With HSE03, we obtain for B<sub>2</sub>NP [No. 156] a computed VBM–CBM gap of 0.68 eV.

Measurements on undoped MnF2 (rutile, P42/mnm) find a band gap of 9.0 eV. With DFT-HSE06, we obtain for Bi substituting for Mn in rutile MnF2 [P42/mnm] (1 in 8) a computed largest gap near E<sub>F</sub> of 2.532 eV, a computed energy separation between the highest filled and lowest empty states of 1.676 eV and a largest atomic spin magnetic moment of 4.637 Bohr magnetons.

With DFT-PBEsol, we obtain for Cr4MoW3N8 [P-3m1] (remark: doubtful) a D(E) averaged from about 0.4 eV below to about 0.4 eV above E<sub>F</sub> of 0.642 states/eV per atom.

Calculations on V<sub>Al</sub><sup>0</sup> (site 2 of 2) in AlF<sub>3</sub> [No. 63] (24-atom cell, F-rich) with DFT-PBE (remark: doubtful: it includes the strain energy of another functional's geometry) yield an E<sub>form</sub> of 3.35 eV.

Calculations on the (100) surface of CoNiGe2 [Pmn21] (3.4 Å film) with DFT-PBE yield a work function of 4.49 eV.

Calculations on a nanosheet of orthorhombic MoO<sub>3</sub> (2 layers) with rev-vdW-DF2 yield a cleavage energy E<sub>cl</sub> of 0.28 J/m².

With SevenNet-l3i5 (machine-learned potential), we obtain for Cu substituting for Co (site 3 of 3) in Co3NiB2 [Cmmm] (1 in 18) a substitution energy of 0.56 eV.

Calculations on MnTiSe<sub>3</sub> [No. 160] with DFT (LDA) (remark: not the ground state) yield a computed VBM–CBM gap of 0.00 eV.

With DFT-r2SCAN, we obtain for Li<sub>2</sub>AgIn [No. 216] a D(E) averaged from about 0.4 eV below to about 0.4 eV above E<sub>F</sub> of 0.323 states/eV per atom.

Calculations on a neutral Zr vacancy (site 1 of 2) in a sheet of HfZr2TaS8 (24-atom cell, from the pure elements) with DFT-PBEsol yield an E<sub>form</sub> of 6.96 eV.

With PBEsol+D3(BJ), we obtain for the (110) surface of zinc-blende GaN [F-43m] (7.9 Å film) (remark: doubtful: it includes the strain energy of another functional's geometry) a surface energy σ of 2.48 J/m².

With DFT (LDA), we obtain for As<sub>i</sub><sup>0</sup> in Ga<sub>5</sub>Al<sub>2</sub>As<sub>7</sub> [No. 8] (42-atom cell, from the pure elements) (remark: doubtful: it includes the strain energy of another functional's geometry) an E<sub>form</sub> of 2.88 eV.

With SevenNet-0 (machine-learned potential), we obtain for V<sub>Si</sub><sup>0</sup> in 3C-SiC [No. 216] (32-atom cell, Si-rich) an E<sub>form</sub> of 7.82 eV.

Calculations on the (11-20) surface of GaAlB<sub>2</sub>N<sub>4</sub> [No. 156] (7.2 Å film) with DFT-PBE (remark: doubtful: it includes the strain energy of another functional's geometry) yield a surface energy σ of 0.67 J/m².

Calculations on the (001) surface of epsilon-FeSi [P213] (4.4 Å film) with DFT-r2SCAN yield a total magnetic moment per atom of 0.99 Bohr magnetons per atom.

With LAK, we obtain for Pd substituting for Co in YCo2Ge2 [I4/mmm] (1 in 10) a D(E) averaged from about 0.4 eV below to about 0.4 eV above E<sub>F</sub> of 0.554 states/eV per atom.

With RPBE, we obtain for a sheet of HfTe2 [P-3m1] (1 layer) a D(E) averaged from about 0.2 eV below to about 0.2 eV above E<sub>F</sub> of 0.283 states/eV per atom.

With PET-OMat-S (machine-learned potential), we obtain for Sb<sub>i</sub><sup>0</sup> in Al<sub>4</sub>Sb<sub>3</sub>P [No. 215] (32-atom cell, from the pure elements) an E<sub>form</sub> of 2.81 eV.

Calculations on Vac<sub>Mo</sub><sup>0</sup> in VMoS<sub>2</sub>Se<sub>2</sub> [No. 187] (24-atom cell) with PBE+D3(BJ) yield an average outward displacement of the defect's nearest neighbors of 0.020 Å and a maximum change in position of a host atom of 0.047 Å.

Calculations on the (100) surface of WMoSi<sub>4</sub> [No. 65] (6.8 Å film) with DFT-PBEsol yield a D(E) averaged from about 0.2 eV below to about 0.2 eV above E<sub>F</sub> of 0.650 states/eV per atom.

Calculations on a nanosheet of In<sub>2</sub>SeS [No. 186] (1 layer) with HSE06@PBE (remark: doubtful) yield an electron affinity of 4.10 eV.

Calculations on SnSiO<sub>4</sub> [No. 5] with RPBE+D3 yield a mean atomic volume of 17.8 Å³/atom.

With DFT-PBEsol, we obtain for the (100) surface of In<sub>2</sub>GaAs<sub>3</sub> [No. 119] (6.3 Å film) a surface energy σ of 0.62 J/m².

Measurements on SnS2 (P-3m1) find a band gap of 2.27 eV (monolayer). Calculations on a sheet of 2H-SnS2 [P-3m1] (3 layers) with HSE06@PBE yield a computed VBM–CBM gap of 2.24 eV.